First-principles data

HSE06 hybrid DFT gives HfNbCrN₃ in C2/m (remark: not the ground state) a magnetic moment per atom of 0.48 μ_B/atom.
r2SCAN meta-GGA gives a neutral missing Y atom (V_Y) (next to 2 As, 1 S and 3 Te) in Y₈As₃Te₄S in R3̄m (32-atom simulation cell) a density of electronic states g(E) within roughly 0.4 eV on either side of the Fermi level of 0.341 states/eV per atom.